{"formula": "cubic OsSi (osmium monosilicide)", "sg": "Pm-3m, no. 221", "case": "V_Os-V_Si divacancy", "xc": "GGA-PBEsol", "remark": "not checked against measurements", "pair binding energy (> 0 is attractive) for Si vacancy and Os vacancy [eV]": -0.14}
{"formula": "LuSi", "sg": "Cmcm", "case": "Lu on Si's site paired with one Si vacancy", "xc": "r²SCAN", "remark": "not checked against measurements", "pair binding energy (> 0 is attractive) for Si vacancy and Lu on Si's site [eV]": 1.54}
{"formula": "hexagonal Ti5Si3 (pentatitanium trisilicide)", "sg": "P63/mcm, no. 193", "case": "V_Ti-V_Si divacancy", "xc": "RPBE", "remark": "not checked against measurements; uses lower magnetic states in which it wasn't relaxed", "pair binding energy (> 0 is attractive) for Si vacancy and Ti vacancy [eV]": 0.47}
{"formula": "Al3Ti", "sg": "I4/mmm", "case": "Ti on Al's site paired with one Al vacancy, D022 structure", "xc": "r²SCAN", "remark": "not checked against measurements; its lowest form is Ti vacancy plus 2 × Ti on Al's site; uses lower magnetic states in which it wasn't relaxed", "pair binding energy (> 0 is attractive) for Ti vacancy and 2 × Ti on Al's site [eV]": 0.87}
{"formula": "vacancy–substitutional complex V_Se–Cr_W in a freestanding 2H-WSe2 sheet", "xc": "r2SCAN+rVV10", "remark": "not checked against measurements", "pair binding energy (> 0 is attractive) for neutral defects [eV]": 0.12}
{"formula": "vanadium on Mo's site beside O on S's site in free-standing monolayer 2H-MoS2", "xc": "r2SCAN+rVV10", "remark": "not checked against measurements", "pair binding energy (> 0 is attractive) for neutral defects [eV]": 0.20}
{"formula": "cubic Al3Sc (scandium trialuminide)", "sg": "Pm-3m, no. 221", "case": "Al_Sc-V_Sc pair", "xc": "GGA-PBEsol", "remark": "not checked against measurements", "pair binding energy (> 0 is attractive) for Sc vacancy and Al on Sc's site [eV]": 0.01}
{"formula": "adsorbed H atom adjacent to vanadium substituting for Mo in an isolated 2H-MoTe2 monolayer", "xc": "r2SCAN+rVV10", "remark": "the same atoms are lower as another defect; not checked against measurements", "pair binding energy (> 0 is attractive) for neutral defects [eV]": 1.06}
{"formula": "HfSi", "sg": "Pnma", "case": "Hf-Si divacancy", "xc": "r²SCAN", "remark": "not checked against measurements", "pair binding energy (> 0 is attractive) for Si vacancy and Hf vacancy [eV]": 0.69}
{"formula": "Pd2Al3", "sg": "P-3m1", "case": "Al on Pd's site paired with one Pd vacancy", "xc": "r²SCAN", "remark": "not checked against measurements", "pair binding energy (> 0 is attractive) for Pd vacancy and Al on Pd's site [eV]": 0.20}
{"formula": "vacancy of S beside a vacancy of S in free-standing monolayer PdS2 (pentagonal)", "xc": "rev-vdW-DF2", "remark": "not checked against measurements", "pair binding energy (> 0 is attractive) for neutral defects [eV]": -0.12}
{"formula": "tetragonal Pt2Si (diplatinum silicide)", "sg": "I4/mmm, no. 139", "case": "Si_Pt-V_Pt pair", "xc": "r²SCAN", "remark": "not checked against measurements", "pair binding energy (> 0 is attractive) for Pt vacancy and Si on Pt's site [eV]": 0.43}
{"formula": "hexagonal Al3 Ir1", "sg": "P63/mmc, no. 194", "case": "Ir_Al-V_Al pair", "xc": "GGA-PBEsol", "remark": "not checked against measurements; a lower form of the defect may exist; the crystal distorts easily, so it may depend on the cell; may not be converged with the cell's size", "pair binding energy (> 0 is attractive) for Al vacancy and Ir on Al's site [eV]": -0.32}
{"formula": "cubic Al1 Mo3", "sg": "Pm-3n, no. 223", "case": "Mo_Al-V_Al pair", "xc": "GGA-PBEsol", "remark": "not checked against measurements", "pair binding energy (> 0 is attractive) for Al vacancy and Mo on Al's site [eV]": 0.02}
{"formula": "cubic Al2 Sc1", "sg": "Fd-3m, no. 227", "case": "V_Al-V_Sc divacancy", "xc": "GGA-PBEsol", "remark": "not checked against measurements", "pair binding energy (> 0 is attractive) for Al vacancy and Sc vacancy [eV]": 0.20}
{"formula": "in-plane V_Se–V_Se complex in freestanding single-layer GaSe", "xc": "HSE", "remark": "not checked against measurements", "pair binding energy (> 0 is attractive) for neutral defects [eV]": 0.27}